First-principles data

r2SCAN50+SOC predicts that Al7As6Sb in R3m has a computed lowest direct bandgap of 3.515 eV.

DD-RSH-CAM predicts that HgPbF6 in R-3 has a computed lowest direct bandgap of 5.740 eV.

HSE06 predicts that CdHfN2 in R-3m (on the lattice of ZnHfN2) has a computed lowest direct bandgap of 2.868 eV.

PBEsol predicts that ordered In0.5Al0.5P0.5As0.5 in R3m (-1% biaxial strain in the (0001) plane) has a computed lowest direct bandgap of 1.205 eV.

TASK predicts that Lu2S2Te in P-3m1 has a computed lowest direct bandgap of 3.332 eV.

LAK predicts that Pb4HgS3Se2 in R3m has a computed lowest direct bandgap of 1.198 eV.

HSE06 predicts that ordered Mg0.75Zn0.25Te in P-43m has a computed lowest direct bandgap of 2.754 eV.

HISS predicts that magnesium zirconium trioxide (MgZrO3) in Imma has a computed lowest direct bandgap of 5.678 eV.

HSE06 gives ordered Cs1.5Rb0.5Te in P-4m2 (+1.5% biaxial strain in the (001) plane) a computed lowest direct bandgap of 2.552 eV, an E(ε) − E(0) of 1.560 meV per atom and a mean in-plane normal stress in the tension-positive convention of 0.286 GPa.

rev-vdW-DF2 gives Ga4NAs2Sb in I-42m a computed lowest direct bandgap of 0.170 eV.

evGW@r2SCAN predicts that NaBe4As3 in P4/mmm has a computed lowest direct bandgap of 1.716 eV.

r2SCANh gives Pb2Sn2HgS5 in Cm a computed lowest direct bandgap of 1.181 eV.